Calculated properties

| compound | symmetry | system | method | remark | result |
|---|---|---|---|---|---|
| NiIr3 | Pm-3m | - | LDA | - | theoretical band gap 0.0 eV |
| ordered Ta0.75Nb0.25SiC2 | No. 156 | substitutional Sb impurity at the Si site (Sb_{Si}) (site 4 of 4), 25% Sb doping | r2SCAN | - | density of states within about 0.4 eV of the Fermi level 0.248 states/eV per atom |
| Hf3Ta5C5 | No. 8 | - | WC | doubtful: it includes the strain energy of another functional's geometry | energy of formation -0.7 eV/atom |
| 4H-SiC (10-10) | - | H-terminated 5.3 Å slab | PBEsol | - | distance between the film's outermost nuclei other than H 4.407 Å; shortest distance between two atoms other than H 1.874 Å |
| TiPdSi2 | Pmn21 | (010) surface, 11.4 Å film | PBE | - | work function 4.5 eV |
| ordered Hf0.5Ti0.5C | No. 166 | neutral interstitial H atom (H_{i}), 28-atom supercell, elemental reference states | PBE | - | defect formation energy 0.6 eV |
| ordered Mg0.5Zn0.5F2 (1 0 0) | No. 113 | 7.1 Å thick | PBE | - | surface energy 0.5 J/m2 |
| GePtS2Se2 | - | substitutional Sb impurity at the Se site (Sb_{Se}) in a sheet, 1 of 12 replaced | PBE | doubtful | work function 5.6 eV |
| Zn4TiSiO8 | No. 216 | - | PBEsol | - | highest zone-centre vibration of the computed cell 777.8 cm⁻¹; Poisson's ratio (Hill average) 0.355; longitudinal speed of sound in a polycrystal 7.029 km/s; transverse speed of sound in a polycrystal 3.330 km/s; elastic Debye temperature 514.7 K |
| GaAlPN | No. 25 | - | PBEsol | doubtful | density of states within about 0.4 eV of the Fermi level 0.057 states/eV per atom |
| PtPd5Si3 (0 1 0) | No. 38 | 22.4 Å thick | PW91 | doubtful: it includes the strain energy of another functional's geometry | surface energy 1.5 J/m2 |
| ordered Hf0.25Zr0.5Ti0.25O2 | No. 25 | - | LDA+U | - | theoretical band gap 2.7 eV |
| CoNiO4 | P2/m | sheet, 2 layers | PBE+D3(BJ) | - | mean distance to the nearest neighbour 1.871 Å; height between the outermost atoms 6.296 Å; mean spacing of the layers 4.414 Å |
| InGaSSe | P3m1 | sheet, 2 layers | HSE06@PBE | doubtful | electron affinity 4.7 eV |
| Bi2AlRuO6 | R-3 | - | PBE | doubtful: it includes the strain energy of another functional's geometry | energy of formation -1.4 eV/atom |
| La2YAlO6 | P21 | - | HSE06@PBE | - | theoretical band gap 5.8 eV |